First-principles data

Co4 Ni2 Pt1 [Cm]; DFT-PBEsol; density of states within about 0.4 eV of the Fermi level 1.171 states/eV per atom; spin polarisation near the Fermi level -66.78 %; largest spin moment on one atom 1.753 μB
Al16 Ir7 Ti6 [Fm-3m], neutral missing Ir atom (VIr) (site 1 of 2), 29-atom cell; optB88-vdW; density of states within about 0.4 eV of the Fermi level 0.480 states/eV per atom